Formula & Case & Functional & Remark & Result \\
\hline
polar Pca2₁ Hf0.5Zr0.5O2 containing Mg on 3.12% of cation sites together with compensating O-site vacancies on 1.56% of O sites & -2% biaxially strained (111) film, disorder represented by a single Zr16Hf15MgO63 SQS, concerted polarization flip along the tetragonal pathway & DFT-r2SCAN & not checked against measurements; the tetragonal structure is distorted & switching barrier 40.4 meV per formula unit; energy of the reversed state relative to the start, with the dopants left in place 14.0 meV per formula unit; spontaneous polarization (half the charge switched along c) 50.9 μC/cm² \\
polar Pca2₁ ZrO2 containing Ca on 3.12% of cation sites together with compensating O-site vacancies on 1.56% of O sites & +1% biaxially strained (111) film, disorder represented by a single Zr31CaO63 SQS, concerted polarization flip via Pbcm as the oxygens pass between cations from one side of their plane to the other & r²SCAN+rVV10 & not checked against measurements & switching barrier 137.7 meV per formula unit; energy of the reversed state relative to the start, with the dopants left in place -0.4 meV per formula unit; spontaneous polarization (half the charge switched along c) 66.9 μC/cm²; spontaneous polarization (normal to the film) 38.5 μC/cm² \\
wurtzite Ga0.75Sc0.25N with Lu on 2.08% of the cation sites & stress-free, one quasi-random Ga35Sc12LuN48 cell, uniform polarization reversal through the layered hexagonal structure & r²SCAN+rVV10 & not checked against measurements & switching barrier 256.2 meV per formula unit; energy of the reversed state relative to the start, with the dopants left in place 4.2 meV per formula unit; spontaneous polarization (half the charge switched along c) 120.1 μC/cm² \\
Pca21-phase ZrO2 containing Ge on 12.5% of the cation sites, the dopants grouped on adjacent sites & Pbcm-mediated uniform switching, O displaced through the metal planes, Zr28Ge4O64 supercell, no external stress & DFT-PBEsol & not checked against measurements & switching barrier 166.4 meV per formula unit; energy of the reversed state relative to the start, with the dopants left in place -0.1 meV per formula unit; spontaneous polarization (half the charge switched along c) 82.8 μC/cm² \\
AlN (wurtzite), Yb content 8.33% of cation sites & zero pressure, single Al44Yb4N48 SQS realization, uniform (no nucleation or domain walls) switching through the layered hexagonal structure & DFT-r2SCAN & not checked against measurements & switching barrier 217.5 meV per formula unit; energy of the reversed state relative to the start, with the dopants left in place 0.4 meV per formula unit; spontaneous polarization (half the charge switched along c) 127.5 μC/cm² \\
polar orthorhombic (Pca21) Hf0.5Zr0.5O2 with Y on 3.12% of the cation sites and Ta on 3.12% of the cation sites & zero stress, single Hf15Zr15YTaO64 SQS, homogeneous polarization switching via Pbcm, O ions crossing the cation planes & DFT-PBEsol & not checked against measurements & switching barrier 150.2 meV per formula unit; energy of the reversed state relative to the start, with the dopants left in place 0.6 meV per formula unit; spontaneous polarization (half the charge switched along c) 67.1 μC/cm² \\
Ge-substituted wurtzite Al0.75Sc0.25N (cation-site fraction 12.5%) with compensating cation vacancies (cation-site fraction 4.17%) & unstressed, one Al28Sc12Ge6N48 SQS, +P to −P along the lowest unconstrained path located, 48 f.u. switched & HSE06 on r²SCAN+rVV10 geometries & not checked against measurements & switching barrier 58.7 meV per formula unit \\
polar orthorhombic (Pca21) HfO2 with Ni on 6.25% of the cation sites and compensating vacancies on 3.12% of the O sites & stress-free, one quasi-random Hf30Ni2O62 cell, lowest unconstrained path found for polarization reversal in 32 formula units & HSE06 on r²SCAN+rVV10 geometries & not checked against measurements; an electronic state is unsure & switching barrier 34.7 meV per formula unit \\
Zr-doped polar orthorhombic (Pca2_1) HfO2 with Zr on 25% of cation sites, the dopants filling adjacent cation planes normal to the polar phase's c axis in turn & Pbcm-mediated uniform switching, O displaced through the metal planes, Hf24Zr8O64 supercell, no external stress & DFT-r2SCAN & not checked against measurements & switching barrier 172.2 meV per formula unit; energy of the reversed state relative to the start, with the dopants left in place 0.0 meV per formula unit; spontaneous polarization (half the charge switched along c) 68.9 μC/cm² \\
Al/F co-substituted polar orthorhombic Hf0.5Zr0.5O2, Al at 12.5% of the cation sublattice and F at 6.25% of the anion sublattice & zero stress, one Hf14Zr14Al4O60F4 SQS supercell, coherent switching path through the t-phase & DFT-PBEsol & not checked against measurements; a more distorted form of the stress-free polar phase is lower; the tetragonal structure is distorted & switching barrier 48.8 meV per formula unit; energy of the reversed state relative to the start, with the dopants left in place 31.5 meV per formula unit; spontaneous polarization (half the charge switched along c) 37.7 μC/cm² \\
polar orthorhombic (Pca21) Hf0.5Zr0.5O2 with Sc on 6.25% of the cation sites and compensating vacancies on 1.56% of the O sites & (001) film at +3% biaxial strain, one quasi-random Hf15Zr15Sc2O63 cell, lowest unconstrained path found for polarization reversal in 32 formula units & DFT-r2SCAN & not checked against measurements; the path passes a structure below both polar states; its saddle is one of uniform reversal & switching barrier 1.6 meV per formula unit \\
polar o-Hf0.5Zr0.5O2 with 6.25% of the cations replaced by Ce & 0% biaxially strained (111) film, disorder represented by a single Hf15Zr15Ce2O64 SQS, concerted polarization flip along the tetragonal pathway & DFT (LDA) & not checked against measurements & switching barrier 45.0 meV per formula unit; energy of the reversed state relative to the start, with the dopants left in place 2.8 meV per formula unit; spontaneous polarization (half the charge switched along c) 53.7 μC/cm² \\
polar orthorhombic (Pca21) Hf0.5Zr0.5O2 with Co on 3.12% of the cation sites and compensating vacancies on 1.56% of the O sites & stress-free, one quasi-random Zr16Hf15CoO63 cell, uniform polarization reversal with oxygen crossing the cation planes, through Pbcm & DFT-r2SCAN & not checked against measurements & switching barrier 154.0 meV per formula unit; energy of the reversed state relative to the start, with the dopants left in place 0.6 meV per formula unit; spontaneous polarization (half the charge switched along c) 67.6 μC/cm² \\
GaN (wurtzite), Sc content 25% of cation sites & zero pressure, single Ga36Sc12N48 SQS realization, uniform (no nucleation or domain walls) switching through the layered hexagonal structure & DFT-r2SCAN & not checked against measurements & switching barrier 278.8 meV per formula unit; energy of the reversed state relative to the start, with the dopants left in place 2.1 meV per formula unit \\
polar Pca2₁ ZrO2 containing Sr on 3.12% of cation sites together with compensating O-site vacancies on 1.56% of O sites & -1% biaxially strained (001) film, disorder represented by a single Zr31SrO63 SQS, concerted polarization flip along the tetragonal pathway & HSE06 on r²SCAN+rVV10 geometries & not checked against measurements & switching barrier 37.0 meV per formula unit \\
polar Pca2₁ HfO2 containing Fe on 12.5% of cation sites together with compensating O-site vacancies on 3.12% of O sites & zero stress, single Hf28Fe4O62 SQS, homogeneous polarization switching via Pbcm, O ions crossing the cation planes & HSE06 on r²SCAN+rVV10 geometries & not checked against measurements; includes an atom's hop to another site & switching barrier 166.4 meV per formula unit \\
Hf0.5Zr0.5O2 in the polar orthorhombic Pca2_1 structure with Y replacing 6.25% and Ti replacing 3.12% of the cations, charge-balanced by vacancies on 1.56% of the O sites & stress-free boundary conditions, one quasirandom Zr15Hf14Y2TiO63 simulation cell, whole-cell polarization switching that swaps polar and spacer layers & DFT (LDA) & not checked against measurements & switching barrier 28.7 meV per formula unit; energy of the reversed state relative to the start, with the dopants left in place 10.1 meV per formula unit; spontaneous polarization (half the charge switched along c) 50.7 μC/cm² \\
polar o-ZrO2 with 6.25% of the cations replaced by Ce & +1% biaxially strained (001) film, disorder represented by a single Zr30Ce2O64 SQS, concerted polarization flip via Pbcm as the oxygens pass between cations from one side of their plane to the other & r²SCAN+rVV10 & not checked against measurements & switching barrier 134.3 meV per formula unit; energy of the reversed state relative to the start, with the dopants left in place -0.1 meV per formula unit; spontaneous polarization (half the charge switched along c) 69.6 μC/cm² \\
wurtzite Al0.67Sc0.33N with Be on 12.5% of the cation sites and compensating vacancies on 4.17% of the N sites & stress-free, one quasi-random Al26Sc16Be6N46 cell, uniform polarization reversal through the layered hexagonal structure & DFT (LDA) & not checked against measurements & switching barrier 80.1 meV per formula unit; energy of the reversed state relative to the start, with the dopants left in place 34.5 meV per formula unit; spontaneous polarization (half the charge switched along c) 91.8 μC/cm² \\
oxygen-deficient ferroelectric o-phase Hf0.5Zr0.5O2 (Pca2_1), uncompensated, O-site vacancy fraction 1.56% & (001) film biaxially strained by -2%, one Hf16Zr16O63 SQS, P reversal in 32 f.u., lowest path found, path unconstrained & DFT-r2SCAN & not checked against measurements; the path passes a structure below both polar states; a path that begins at a vacancy wasn't tried & switching barrier 32.1 meV per formula unit \\
Al0.67Sc0.33N (wurtzite), La content 8.33% of cation sites & unstressed, one Al28Sc16La4N48 SQS, +P to −P along the lowest unconstrained path located, 48 f.u. switched & r²SCAN+rVV10 & not checked against measurements & switching barrier 58.4 meV per formula unit \\
polar Pca2₁ ZrO2 containing Fe on 6.25% of cation sites together with compensating O-site vacancies on 1.56% of O sites & zero stress, single Zr30Fe2O63 SQS, homogeneous polarization switching via Pbcm, O ions crossing the cation planes & r²SCAN+rVV10 & not checked against measurements & switching barrier 116.1 meV per formula unit; energy of the reversed state relative to the start, with the dopants left in place 5.6 meV per formula unit; spontaneous polarization (half the charge switched along c) 67.8 μC/cm² \\
polar orthorhombic (Pca21) Hf0.5Zr0.5O2 with Al on 3.12% of the cation sites and Ta on 3.12% of the cation sites & stress-free, one quasi-random Hf15Zr15AlTaO64 cell, uniform polarization reversal through the tetragonal structure & r²SCAN+rVV10 & not checked against measurements & switching barrier 47.3 meV per formula unit; energy of the reversed state relative to the start, with the dopants left in place 0.6 meV per formula unit; spontaneous polarization (half the charge switched along c) 51.4 μC/cm² \\
polar Pca2₁ ZrO2 containing Sb on 12.5% of cation sites together with compensating O-site vacancies on 3.12% of O sites & unstressed, one Zr28Sb4O62 SQS, +P to −P along the lowest unconstrained path located, 32 f.u. switched & r²SCAN+rVV10 & not checked against measurements; its saddle is one of uniform reversal & switching barrier 25.9 meV per formula unit \\
polar orthorhombic (Pca21) ZrO2 with N on 3.12% of the anion sites and compensating vacancies on 1.56% of the O sites & zero stress, Zr32O61N2 supercell, homogeneous polarization switching via the tetragonal phase & DFT-PBEsol & not checked against measurements & switching barrier 32.0 meV per formula unit; energy of the reversed state relative to the start, with the dopants left in place 11.1 meV per formula unit; spontaneous polarization (half the charge switched along c) 49.9 μC/cm² \\
polar Pca2₁ ZrO2 containing Al on 12.5% of cation sites together with compensating O-site vacancies on 3.12% of O sites & unstressed, one Zr28Al4O62 SQS, +P to −P along the lowest unconstrained path located, 32 f.u. switched & DFT (LDA) & not checked against measurements; the polar phase is strongly distorted & switching barrier 84.8 meV per formula unit \\
polar Pca2₁ Hf0.5Zr0.5O2 containing Be on 3.12% of cation sites together with compensating O-site vacancies on 1.56% of O sites & zero stress, single Zr16Hf15BeO63 SQS, homogeneous polarization switching via Pbcm, O ions crossing the cation planes & r²SCAN+rVV10 & not checked against measurements & switching barrier 143.0 meV per formula unit; energy of the reversed state relative to the start, with the dopants left in place 1.0 meV per formula unit; spontaneous polarization (half the charge switched along c) 71.3 μC/cm² \\
polar orthorhombic (Pca21) ZrO2 with Gd on 12.5% of the cation sites and Nb on 12.5% of the cation sites & stress-free, one quasi-random Zr24Gd4Nb4O64 cell, uniform polarization reversal with the polar and spacer layers swapping roles & HSE06 on r²SCAN+rVV10 geometries & not checked against measurements & switching barrier 14.2 meV per formula unit \\
Al0.75Sc0.25N (wurtzite), Y content 8.33% of cation sites & (0001) film biaxially strained by +1%, one Al32Sc12Y4N48 SQS, P reversal in 48 f.u., lowest path found, path unconstrained & r²SCAN+rVV10 & not checked against measurements & switching barrier 60.4 meV per formula unit \\
wurtzite Al0.75Sc0.25N with Ga on 16.7% of the cation sites & (0001) film at -2% biaxial strain, one quasi-random Al28Sc12Ga8N48 cell, lowest unconstrained path found for polarization reversal in 48 formula units & HSE06 on r²SCAN+rVV10 geometries & not checked against measurements & switching barrier 84.1 meV per formula unit \\
wurtzite Al0.67Sc0.33N with B on 8.33% of the cation sites & (0001) film at -1% biaxial strain, one quasi-random Al28Sc16B4N48 cell, lowest unconstrained path found for polarization reversal in 48 formula units & HSE06 on r²SCAN+rVV10 geometries & not checked against measurements & switching barrier 47.5 meV per formula unit \\
polar Pca2₁ HfO2 containing Gd on 12.5% of cation sites together with compensating O-site vacancies on 3.12% of O sites & zero stress, single Hf28Gd4O62 SQS, homogeneous polarization switching via Pbcm, O ions crossing the cation planes & DFT-PBEsol & not checked against measurements & switching barrier 174.4 meV per formula unit; energy of the reversed state relative to the start, with the dopants left in place 24.1 meV per formula unit; spontaneous polarization (half the charge switched along c) 69.4 μC/cm² \\